{"formula": "the gas-phase abstraction Ga(C2H5)3 + OH → Ga(C2H4)(C2H5)2 + H2O", "xc": "ωB97X-D3(BJ)", "Ga Hirshfeld charge (first product) [e]": 0.42, "newly formed O–H bond distance in product 2 [Å]": 0.96, "MBO of the newly formed O–H bond in product 2": 1.00, "q(O) (Hirshfeld, second product) [e]": -0.33}